Computed values

LAK run on WMo4Si3 (I4/mcm) finished: reflectance R at λ = 589 nm = 50.69 %, index of refraction at 589 nm = 3.396, Im(ñ) at 589 nm = 2.868, index of refraction at 193 nm = 2.127, Im(ñ) at 193 nm = 2.079
MVS run on CuInSn (F-43m, #216) finished: calculated band-gap energy = 0.00 eV
GGA-PBEsol run on Sr3MnN3 (P63/m, #176), +1% equibiaxial strain in (0001) finished: total magnetic moment per atom = 0.16 μB per atom
MACE-MPA-0+D3(BJ) (machine-learned potential) run on InGa3Tl4Se8 (P3m1) finished: volume per atom = 28.2 Å3/atom